Simulation summary

We ran TASK on H interstitial near Si₃N₄ on both polar faces of Al₀.₂₅Ga₀.₇₅N (in Si₃N₄ (amorphous), d = 0.1 Å from interface 2 with Al₀.₂₅Ga₀.₇₅N(0001̄), N face, bonded to 1 N and to 1 Si in charge states +1 and -1, respectively) (remark: one site in one model; includes a wider rearrangement of the stack; its depth differs with its charge; the same calculation in HSE06 missed its lab check) and found that its transition level above valence band of Al0.25Ga0.75N (+1/-1) is 3.22 eV.